r²SCAN+SOC predicts that ordered In2.5Ga0.5S4 in I-4 has an electronic density of states near the Fermi level (within about 0.4 eV) of 0.243 states/eV per atom.

rVV10 predicts that a neutral W-on-Nb antisite in NbWS4 in P1 (36-site supercell) has an electronic density of states near the Fermi level (within about 0.4 eV) of 0.423 states/eV per atom.

HSE06 gives Sc6Cu5Zn in Cmmm an electronic density of states near the Fermi level (within about 0.4 eV) of 0.545 states/eV per atom.

HSE12s predicts that Ca2Pd4Ga3Sn in P-4m2 has an electronic density of states near the Fermi level (within about 0.4 eV) of 0.389 states/eV per atom.

rMS-RPBEl predicts that PdNi2Si4 in R-3m (remark: doubtful) has an electronic density of states near the Fermi level (within about 0.4 eV) of 0.253 states/eV per atom.

vdW-DF3-opt1 gives Hf8Ga2C3N3 in P-3m1 an electronic density of states near the Fermi level (within about 0.4 eV) of 0.242 states/eV per atom.

HSE06 predicts that Sc6GeTe2S3 in C2 has an electronic density of states near the Fermi level (within about 0.4 eV) of 0.372 states/eV per atom and an E_mix (ref. Sc6GeS5 and Sc6GeTe5, both C2/m) of 70.25 meV/atom.

r²SCAN predicts that ordered Ta0.4Nb0.6Ru in P2/m has an electronic density of states near the Fermi level (within about 0.4 eV) of 0.558 states/eV per atom.

HSE06 gives D019 MoIr3 an electronic density of states near the Fermi level (within about 0.4 eV) of 0.506 states/eV per atom.

v2-sregTM gives Pd replacing Cu in TiCu2 in Fd-3m (1 out of 16) an electronic density of states near the Fermi level (within about 0.4 eV) of 1.042 states/eV per atom, a spin polarisation of the electronic states near the Fermi level of 32.23 %, a total magnetic moment per cell of 13.36 μ_B and a maximum site-projected spin moment of 1.072 μ_B.

HSE06 predicts that Fe replacing Co in RhCo8S8 in I4/mmm (1 out of 16) (remark: doubtful: the cell isn't fully relaxed) has an electronic density of states near the Fermi level (within about 0.4 eV) of 0.312 states/eV per atom.

r²SCAN gives Ca4MnCu5Ni2As8 in I-42m an electronic density of states near the Fermi level (within about 0.4 eV) of 0.354 states/eV per atom, a spin polarisation of the electronic states near the Fermi level of 30.17 %, a maximum site-projected spin moment of 3.636 μ_B and an E_mix (ref. Ca2Cu3NiAs4 and Ca2Mn3NiAs4, both P-4m2) of -21.16 meV/atom.

r²SCAN predicts that Au replacing Ag (site 1 of 7) in NiAg11Sn4 in Pmm2 (1 out of 22) has an electronic density of states near the Fermi level (within about 0.4 eV) of 0.318 states/eV per atom.

GGA-PBEsol gives a neutral O interstitial in WCr3 in Fm-3m (32-site supercell) (remark: doubtful) an electronic density of states near the Fermi level (within about 0.4 eV) of 0.815 states/eV per atom.

GGA-PBEsol predicts that LaYAgCu in F-43m has an electronic density of states near the Fermi level (within about 0.4 eV) of 0.944 states/eV per atom.

r²SCAN gives CuCoAl in P-62m an electronic density of states near the Fermi level (within about 0.4 eV) of 0.479 states/eV per atom, a spin polarisation of the electronic states near the Fermi level of -18.34 % and a maximum site-projected spin moment of 1.509 μ_B.

HISS gives Ta2MoPd in P4/mmm an electronic density of states near the Fermi level (within about 0.4 eV) of 0.616 states/eV per atom.

r²SCAN+D3(BJ)-ATM predicts that a neutral N interstitial in Rh3Cu5 in R-3m (32-site supercell) has an electronic density of states near the Fermi level (within about 0.4 eV) of 0.751 states/eV per atom.

HSE06 predicts that Sc replacing Y in Y2Zn2In in P4/mbm (1 out of 12) has an electronic density of states near the Fermi level (within about 0.4 eV) of 0.536 states/eV per atom.

r²SCAN predicts that Ru replacing Ir (site 2 of 4) in La3Ir8In in Cm (1 out of 24) has an electronic density of states near the Fermi level (within about 0.4 eV) of 0.860 states/eV per atom.

GGA-PBEsol gives Ga replacing Ge in MgLu2Ge2 in P4/mbm (1 out of 12) an electronic density of states near the Fermi level (within about 0.4 eV) of 0.339 states/eV per atom.

OFR2 predicts that Pb substituting for Al in BaZn3Al4 in P4/mmm (1 in 16) has an electronic density of states near the Fermi level (within about 0.4 eV) of 0.337 states/eV per atom.

GGA-PBEsol gives a neutral Ag-on-Ca antisite in CaLa4Ag5 in P4/mmm (40-site supercell) an electronic density of states near the Fermi level (within about 0.4 eV) of 0.968 states/eV per atom.

GFN1-xTB (tight binding) predicts that a neutral Li interstitial in NbSi4C5 in P3m1 (70-site supercell) has an electronic density of states near the Fermi level (within about 0.4 eV) of 0.328 states/eV per atom.